{"compound": "Al2Pt5Y", "space_group": "I4/mmm", "method": "r2SCAN+SOC", "density of states within about 0.2 eV of the Fermi level [states/eV per atom]": 0.212}
{"compound": "NaCuS", "space_group": "P63/mmc", "system": "neutral Na-on-Cu antisite, 24-atom cell", "method": "HSE06", "mean outward shift of the defect site's first shell of neighbours [Å]": 0.144, "largest shift of a host atom [Å]": 0.144}
{"compound": "As2CuNiSr2", "space_group": "P-6m2", "system": "neutral Cu on the As site (next to 3 Ni), 24-atom cell", "method": "PBEsol", "remark": "doubtful", "density of states within about 0.4 eV of the Fermi level [states/eV per atom]": 0.426}
{"compound": "Al6As4BGaN4", "space_group": "P1", "method": "rMS-RPBEl", "remark": "doubtful: it includes the strain energy of another functional's geometry", "energy of mixing from GaAl3N2As2 and BAl3N2As2 in the Cm structure [meV/atom]": -1.249}